Simulation summary

L12 yttrium trialuminide in Pm-3m
functional: r2SCAN meta-GGA
elastic constant C44: 70.35 GPa
Poisson's ratio (Voigt–Reuss–Hill average): 0.171
isotropic aggregate V_P: 6.866 km/s
transverse sound velocity v_t of the polycrystalline aggregate: 4.325 km/s
Debye temperature derived from elastic moduli: 530.6 K

Ta5Pt3 in Cmmm
functional: HSE03
volume: 17 Å^3/atom

potassium peroxide in C2/m
functional: HSE06 hybrid DFT
calculated energy gap: 3.7 eV

Al2AsSb in P-4m2
functional: PBEsol on HSE06 bands with spin–orbit coupling
hole drift mobility μ_p (⊥ c, T = 300 K): 618.5 cm²/Vs
hole drift mobility μ_p (∥ c, T = 300 K): 388.7 cm²/Vs
hole mobility parallel to the applied stress at room temperature: 618.5 cm²/Vs
mean transverse hole mobility μ_h (⊥ loading axis, T = 300 K): 503.6 cm²/Vs

germanium telluride in Cmcm
functional: vdW-DF-C09
remark: doubtful: it includes the strain energy of another functional's geometry
ΔH_f: 0.0 eV atom⁻¹
observed: GeTe (R3m): formation enthalpy -7.8 kcal/mol (298 K)

Pb7Sn3 in C2/m
functional: DFT (PBEsol)
bulk modulus B_0: 50 GPa

TiSn2Se6 in C2/m, -3.6% [010] uniaxial strain
functional: r2SCAN+D3(BJ)
softest optical mode frequency at q = 0 (negative if unstable): -76.11 cm-1

B3 magnesium selenide
functional: PBE0
calculated smallest valence-to-conduction band gap at the same k-point: 4.273 eV
observed: band gap 4.0 eV (zincblende)

Hf2TiGeC4 in P3m1, in the Hf2TiSiC4 lattice
functional: DD-RSH-CAM
calculated smallest valence-to-conduction band gap at the same k-point: 1.798 eV

PbAg2Se2 in P-3m1
functional: DD-r2SCANH
calculated energy gap: 0.9 eV

Sr3VAsO8 in R3m
functional: HSE06 hybrid DFT
ΔH_f: -2.7 eV atom⁻¹

FeAsSiO in P4mm
functional: CHGNet 0.3.0 (machine-learned potential)
remark: not the ground state; doubtful: it relaxed to a cell whose proportions differ from the given one's by over 8%; without LO-TO splitting
ω_max(Γ): 435 cm-1